{"compound": "InGaZnO4 quenched into the amorphous state at 270 K ps⁻¹", "system": "Zn atom (bonded to 4 O at 1.94 to 2.02 Å), defect-free, quenched sample 3", "method": "LAK on r2SCAN geometries", "remark": "such values missed their lab check; a learned potential made the glass", "⁶⁷Zn quadrupole coupling constant (C_Q) [MHz]": -8.2}